Computed values

Crystal  Symmetry  Case  Method  Remark  Axial hyperfine parameter b of ⁹¹Zr (defined by A∥ = a + 2b) [MHz]
m-ZrO2  -  Mg atom occupying a Zr lattice site, charge -1, spin 1/2, about C1 symmetry, nucleus: Zr with 7 O at 2.03 to 2.25 Å, 2.2 Å from the atom with the most spin  PBEsol on HSE06 geometries  this charge is never the stable one; the isotropic part lacks core polarization  0.44
HfZrO4  Pc  Ga on Hf's site, polar orthorhombic phase, Hf and Zr in alternate (001) planes, charge 0, spin 1/2, about C1 symmetry, nucleus: Zr with 7 O at 2.01 to 2.36 Å, 2.36 Å from the atom with the most spin  DD-PBE0 on HSE06 geometries  a lower, rearranged state exists; the isotropic part lacks core polarization  0.27